Computed values

clean W(110) surface, O atom (bonded to C, and to 2 W of the surface; one of 2 alike) of intact adsorbed CoCp(CO)2, coverage 0.88 × 10¹⁴ cm⁻²; RPBE ΔSCF on r2SCAN+rVV10 geometries (remark: not checked against measurements; at best metastable, as a reacted form is lower); core-level O 1s binding-energy shift (relative to O bonded to C in gaseous CoCp(CO)2, after adding the adsorbate-free surface's work function) -2.85 eV
amorphous GaZnO_x (Ga/Zn = 1/1), O atom (of a hydroxyl; neighbours Zn at 1.96 Å (which has 4 O), Zn at 2.04 Å (4 O), Zn at 2.12 Å (4 O); H at 0.979 Å; 0.98 Å from the defect) at interstitial H (charge +1; as a hydroxyl; nearest metals Zn at 2.4 Å, Zn at 2.4 Å, Zn at 2.6 Å, Ga at 2.7 Å and Zn at 2.7 Å); HSE06 ΔSCF on r2SCAN geometries (remark: a learned potential made the glass; includes a lasting rearrangement of the glass; without the cell's charged background, about 0.2 eV higher per unit of positive charge); core-level O 1s binding-energy shift (relative to its element's mean in the defect-free film) 1.54 eV
amorphous oxide with a metal composition of In:Ga:Zn = 1:1:2, O atom (neighbours Ga at 1.76 Å (which has 3 O), Zn at 1.97 Å (4 O), Zn at 2.02 Å (5 O); 2.72 Å from the defect) at an O vacancy holding one H (charge +1; as H on metal; the missing O was bonded to 2 Ga and 1 Zn; nearest metals Ga at 1.7 Å, Zn at 2.1 Å, Ga at 2.4 Å, Zn at 3.5 Å and Zn at 3.6 Å); HSE06 ΔSCF on r2SCAN geometries (remark: not checked against measurements; a learned potential made the glass; without the cell's charged background, about 0.2 eV higher per unit of positive charge); core-level O 1s binding-energy shift (relative to its element's mean in the defect-free film) 0.12 eV
a-HfO2 on a-Al2O3, O atom (bonded to 1 H at 0.98 Å and 2 Hf at 2.17 to 2.26 Å; bonded to the added H; 2.1 Å into the amorphous HfO2 from the interface) at interstitial H (charge +1; 1.9 Å into the amorphous HfO2 from the interface) in a stack; PBEsol ΔSCF on HSE06 geometries (remark: atoms' shifts narrowly missed their lab check; one small model of the interface; includes a wider rearrangement of the stack); core-level O 1s binding-energy shift (relative to the mean line inside the amorphous HfO2 without the defect) 1.55 eV; initial-state part of the O 1s shift (relative to the mean line inside the amorphous HfO2 without the defect) 0.91 eV; final-state (screening) part of the O 1s shift (relative to the mean line inside the amorphous HfO2 without the defect) 0.64 eV